DFT results

crystal	space group	case	functional	remark	result
AlH3	R-3c	-1% biaxial strain in the (10-10) plane	DFT (r2SCAN)	-	energy relative to the unstrained cell 0.757 meV/atom; mean in-plane stress, positive in tension -1.295 GPa
CuAu-ordered GaAlN₂	-	+1% (001) biaxial strain	PET-MAD-S 1.6 (machine-learned potential)	-	energy relative to the unstrained cell 1.902 meV/atom; mean in-plane stress, positive in tension 2.761 GPa
BeZn₂S₂Se	P3m1, #156	+3% (0001) biaxial strain	DFT (PBEsol)	-	energy relative to the unstrained cell 14.67 meV/atom; mean in-plane stress, positive in tension 4.177 GPa
hexagonal Li₃P	P6₃/mmc, #194	(0001)-plane biaxial strain: +2%, cell clamped out of plane	PET-OMat-S (machine-learned potential)	-	energy relative to the unstrained cell 4.142 meV/atom; mean in-plane stress, positive in tension 2.164 GPa
MgZnO2	P3m1	-0.75% biaxial strain in the (0001) plane	MACE-MPA-0 (machine-learned potential)	-	energy relative to the unstrained cell 0.916 meV/atom; mean in-plane stress, positive in tension -1.613 GPa
ZrPtGe	F4̄3m, #216	under uniaxial strain of -3% in the [110] direction, other dimensions fixed	DFT (PBEsol)	-	energy relative to the unstrained cell 14.57 meV/atom; uniaxial stress, positive in tension -8.113 GPa
graphite (C)	P6₃/mmc, #194	[112̄0] axis strained uniaxially by -4.5%	rev-vdW-DF2	-	energy relative to the unstrained cell 61.04 meV/atom; uniaxial stress, positive in tension -51.40 GPa
antifluorite Li₂S	-	(110)-plane biaxial strain: +3%, cell clamped out of plane	PET-MAD-S 1.6 (machine-learned potential)	-	energy relative to the unstrained cell 8.565 meV/atom; mean in-plane stress, positive in tension 2.772 GPa
AlB₂N₂P	P3m1, #156	-1% (0001) biaxial strain	DFT-LDA	-	energy relative to the unstrained cell 3.119 meV/atom; mean in-plane stress, positive in tension -4.676 GPa
GaBAs2	P-4m2	-2.4% biaxial strain in the (001) plane	MACE-MPA-0 (machine-learned potential)	-	energy relative to the unstrained cell 7.079 meV/atom; mean in-plane stress, positive in tension -2.497 GPa
cassiterite (SnO₂)	-	[001] axis strained uniaxially by -1%	rigid-ion Morse (force field)	-	energy relative to the unstrained cell 1.325 meV/atom; uniaxial stress, positive in tension -3.566 GPa
wurtzite InN	-	-1.5% (0001) biaxial strain	PBE+D4	-	energy relative to the unstrained cell 5.477 meV/atom; mean in-plane stress, positive in tension -3.758 GPa
B₂AsSb	P4̄m2, #115	(001)-plane biaxial strain: +3.6%, cell clamped out of plane	DFT (PBEsol)	-	energy relative to the unstrained cell 33.68 meV/atom; mean in-plane stress, positive in tension 8.875 GPa
MgZn₂O₃	P3m1, #156	[0001] axis strained uniaxially by +1%	SevenNet-0 (machine-learned potential)	-	energy relative to the unstrained cell 0.652 meV/atom; uniaxial stress, positive in tension 1.702 GPa
zinc-blende InP	F4̄3m, #216	[110] axis strained uniaxially by -1.2%	PET-MAD-S 1.6 (machine-learned potential)	-	energy relative to the unstrained cell 1.125 meV/atom; uniaxial stress, positive in tension -1.084 GPa
cubic CeO₂	-	[111] axis strained uniaxially by -2%	DFT (PBEsol)	-	energy relative to the unstrained cell 2.894 meV/atom; uniaxial stress, positive in tension -3.417 GPa
cubic ZnTe	-	-3.6% (001) biaxial strain	Stillinger-Weber (force field)	-	energy relative to the unstrained cell 17.57 meV/atom; mean in-plane stress, positive in tension -3.053 GPa
fluorite-type CoSi₂	-	[110] axis strained uniaxially by -1%	PET-MAD-S 1.6 (machine-learned potential)	-	energy relative to the unstrained cell 0.598 meV/atom; uniaxial stress, positive in tension -1.532 GPa
6H-SiC	-	+1.6% (112̄0) biaxial strain	GFN1-xTB (tight binding)	-	energy relative to the unstrained cell 8.009 meV/atom; mean in-plane stress, positive in tension 6.977 GPa
GaAl₂N₃	P3m1, #156	-2% (0001) biaxial strain	DFT (PBE)	-	energy relative to the unstrained cell 13.61 meV/atom; mean in-plane stress, positive in tension -9.870 GPa
rhombohedral Al4C3	R-3m	+1.5% uniaxial strain along [0001]	PET-OMat-S (machine-learned potential)	-	energy relative to the unstrained cell 2.631 meV/atom; uniaxial stress, positive in tension 4.836 GPa
tetragonal LaC₂	-	+1.2% (001) biaxial strain	PET-OMat-S (machine-learned potential)	-	energy relative to the unstrained cell 2.885 meV/atom; mean in-plane stress, positive in tension 2.176 GPa
hcp Mg	P6₃/mmc, #194	+3% (0001) biaxial strain	DFT (PBEsol)	doubtful	energy relative to the unstrained cell 9.441 meV/atom
cubic BP	-	-0.75% (110) biaxial strain	PET-OMAD-S (machine-learned potential)	-	energy relative to the unstrained cell 1.581 meV/atom; mean in-plane stress, positive in tension -2.976 GPa
zinc-blende CdTe	F-43m	+0.75% biaxial strain in the (111) plane	Stillinger-Weber (force field)	-	energy relative to the unstrained cell 0.690 meV/atom; mean in-plane stress, positive in tension 0.423 GPa
zinc-blende AlP	-	strained +2.25% in shear between [001] and [110]	PBE+D4	-	energy relative to the unstrained cell 1.990 meV/atom; shear stress 1.401 GPa
BeTe	F-43m	-1% uniaxial strain along [111]	CHGNet 0.3.0 (machine-learned potential)	-	energy relative to the unstrained cell 0.622 meV/atom; uniaxial stress, positive in tension -0.723 GPa
K	Im-3m	-1.6% biaxial strain in the (110) plane	MACE-MPA-0 (machine-learned potential)	-	energy relative to the unstrained cell 0.747 meV/atom; mean in-plane stress, positive in tension -0.102 GPa
L12 TiPd₃	Pm3̄m, #221	[001] axis strained uniaxially by -0.8%	MEAM (force field)	-	energy relative to the unstrained cell 0.210 meV/atom; uniaxial stress, positive in tension -0.554 GPa
face-centered cubic Ir	-	[001] axis strained uniaxially by +3.6%	MEAM (force field)	-	energy relative to the unstrained cell 24.94 meV/atom; uniaxial stress, positive in tension 15.77 GPa
ZnSiN₂	R3m, #160	(0001)-plane biaxial strain: -4.5%, cell clamped out of plane	revPBE+D3(BJ)	-	energy relative to the unstrained cell 64.71 meV/atom; mean in-plane stress, positive in tension -24.34 GPa
fluorite CdF2	Fm-3m	+0.75% biaxial strain in the (001) plane	DFT (PBE)	-	energy relative to the unstrained cell 0.571 meV/atom; mean in-plane stress, positive in tension 1.299 GPa